an O vacancy with added NH near the interface of amorphous HfO2 on amorphous In2O3, 2.4 Å into the amorphous In2O3 from interface 1
functional: HSE06
remark: one site in one model; a lower structure may be missing; the passivant doesn't stay bonded at the defect; the defect moves or rebonds away from this site; includes a wider rearrangement of the stack; not checked against measurements
E_b vs. free NH radical (E_F = E_VBM of a-In2O3, positive if bound): 7.36 eV
binding energy relative to an isolated NH radical (positive if bound) with the Fermi level at midgap of amorphous In2O3: 3.28 eV